r2SCAN+rVV10 run on one Se atom on a suspended h-BN monolayer with a six-atom vacancy formed by removing one ring, where the atom lands finished: d_⊥ from the sheet midplane = 0.01 Å, Bader effective charge of Se = -0.10 e, Se magnetic moment integrated in the PAW sphere = 0.00 μ_B, distance d(Se–B) from the guest Se to the sheet's closest B = 1.99 Å, distance d(Se–N) from the guest Se to the sheet's closest N = 1.99 Å, maximum displacement of the membrane atoms = 0.32 Å
r2SCAN+rVV10 run on one Cl atom on free-standing monolayer h-BN with an O-substituted single B vacancy (its 3 rim atoms replaced by O), where the atom lands finished: d_⊥ from the sheet midplane = 2.54 Å, Bader effective charge of Cl = -0.30 e, Cl magnetic moment integrated in the PAW sphere = 0.50 μ_B, distance d(Cl–N) from the guest Cl to the sheet's closest N = 2.54 Å, distance d(Cl–B) from the guest Cl to the sheet's closest B = 2.91 Å, maximum displacement of the membrane atoms = 0.06 Å
r2SCAN+rVV10 run on single Mg atom on freestanding monolayer 1H-MoTe₂ with a V_Mo defect, at the saddle point for penetration through the sheet finished: normal distance to the central plane of the 2D layer = 0.12 Å, Q_B(Mg) = 1.63 e, minimum Mg–Te distance = 2.79 Å, deformation energy of the sheet = 0.67 eV
r2SCAN+rVV10 run on one H atom on free-standing monolayer h-BN with a single B vacancy whose 3 rim atoms are replaced by O, where it lands finished: d_⊥ from the sheet midplane = 2.31 Å, Bader effective charge of H = 0.01 e, H magnetic moment integrated in the PAW sphere = 0.38 μ_B, distance d(H–O) from the guest H to the sheet's closest O = 2.75 Å, maximum displacement of the membrane atoms = 0.02 Å, M_tot (spin) = 1 μ_B
r2SCAN+rVV10 run on one Si atom on free-standing monolayer h-BN with a four-atom hole (one N and its three neighbours) whose 6 rim atoms each carry one H, at the transition state for passing through finished: d_⊥ from the sheet midplane = 0.02 Å, Bader effective charge of Si = 0.14 e, Si magnetic moment integrated in the PAW sphere = 0.00 μ_B, distance d(Si–N) from the guest Si to the sheet's closest N = 2.07 Å, maximum displacement of the membrane atoms = 1.13 Å, sheet deformation energy = 1.62 eV
r2SCAN+rVV10 run on single Ca atom on freestanding pristine monolayer 1H-MoSe₂, as adsorbed (remark: this method missed its lab check) finished: normal distance to the central plane of the 2D layer = 3.70 Å
r2SCAN+rVV10 run on one N atom on free-standing monolayer h-BN with a four-atom hole (one N and its three neighbours) whose 6 rim atoms are replaced by O, where the atom lands finished: d_⊥ from the sheet midplane = 1.98 Å, Bader effective charge of N = -0.01 e, N magnetic moment integrated in the PAW sphere = 2.07 μ_B, distance d(N–O) from the guest N to the sheet's closest O = 3.18 Å, distance d(N–B) from the guest N to the sheet's closest B = 3.46 Å, maximum displacement of the membrane atoms = 0.05 Å
r2SCAN+rVV10 run on single Sn atom on freestanding monolayer 1H-MoTe₂ with a V_Mo defect, at the saddle point for penetration through the sheet finished: normal distance to the central plane of the 2D layer = 2.02 Å, Q_B(Sn) = 0.57 e, Hirshfeld magnetic moment of Sn = 0.24 μ_B, total spin moment of the cell = 0.0 μ_B, minimum Sn–Te distance = 2.67 Å, deformation energy of the sheet = 1.68 eV